{"formula": "Co₃Rh₂Ru", "sg": "P3m1, #156", "xc": "PBE", "average volume per atom [Å^3/atom]": 13}
{"formula": "RuSi₂", "sg": "Fm3̄m, #225", "case": "in the CoSi₂ lattice", "xc": "LDA", "density of states within about 0.2 eV of the Fermi energy [states/eV per atom]": 0.592, "mean Fermi speed [10⁵ m/s]": 6.445}
{"formula": "Ni₃CoSi₈", "sg": "Pm3̄m, #221", "case": "(001) in-plane biaxial strain of -1.5%", "xc": "PBEsol", "average volume per atom [Å^3/atom]": 13}
{"formula": "TiGeO₄", "sg": "Pnc2, #30", "xc": "SCAN", "CBM effective mass [mₑ]": 1.44}
{"formula": "AgFeHf2O6", "sg": "R3", "xc": "PET-OMat-S (machine-learned potential)", "elastic constant C44 [GPa]": 45.38, "Poisson's ratio (Voigt–Reuss–Hill average)": 0.342, "longitudinal wave speed cL in a polycrystal [km/s]": 5.288, "transverse acoustic velocity vT in polycrystalline form [km/s]": 2.592, "θD from the mean sound velocity [K]": 374.6}
{"formula": "Co₆TiGe₆", "sg": "P6/mmm, #191", "xc": "rev-vdW-DF2", "remark": "doubtful: it includes the strain energy of another functional's geometry", "E_f [eV per atom]": -0.3}
{"formula": "Ti₂ZrHfSi₂Ge₂", "sg": "Pm, #6", "xc": "SCAN", "density of states within about 0.4 eV of the Fermi energy [states/eV per atom]": 0.338}
{"formula": "GaSbSe₂Te", "case": "2D slab, strained +4.5% along both in-plane axes", "xc": "rSCAN", "remark": "doubtful", "E_vac − E_CBM [eV]": 5.6}
{"formula": "TaRuBa₂O₆", "sg": "Fm3̄m, #225", "case": "+3% uniaxial deformation along [001], cell otherwise fixed", "xc": "PBEsol", "magnetization M [μ_B/atom]": 0.1}
{"formula": "RuTiSi", "sg": "Pnma, #62", "case": "applied [001]–[010] shear of +4.5%", "xc": "PET-OMat-S (machine-learned potential)", "E_strain [meV atom⁻¹]": 8.013, "shearing stress [GPa]": 3.891}
{"formula": "Al₂Ni₂Co", "sg": "I4/mmm, #139", "xc": "MACE-MPA-0 (machine-learned potential)", "arithmetic mean of the Voigt and Reuss shear moduli [GPa]": 75.85, "VRH-averaged elastic modulus E [GPa]": 197.3, "elastic constant C11 [GPa]": 218.3, "elastic constant C12 [GPa]": 146.1, "elastic constant C13 [GPa]": 135.9, "elastic constant C33 [GPa]": 212.8}
{"formula": "V₄KO₉", "sg": "Pmn2₁, #31", "xc": "PBE+U", "lattice parameter a [Å]": 3.820, "lattice parameter b [Å]": 6.367, "lattice parameter c [Å]": 14.55}
{"formula": "Al₅CuW₂", "sg": "P4/mmm, #123", "case": "uniaxial [100] strain of +1.6%", "xc": "r2SCAN", "average volume per atom [Å^3/atom]": 15}
{"formula": "SnPdTi", "sg": "F4̄3m, #216", "case": "in the HfPdSn lattice", "xc": "HSE06", "calculated band gap Eg [eV]": 0.7}
{"formula": "TiZrHf₂O₈", "sg": "I4̄2m, #121", "case": "uniaxial [100] strain of +1.6%", "xc": "HSEsol", "calculated minimum direct band gap [eV]": 5.061}
{"formula": "Li4Co3NiO8", "sg": "R-3m", "xc": "r2SCAN", "maximum spin magnetic moment on a single atom [μ_B]": 1.120}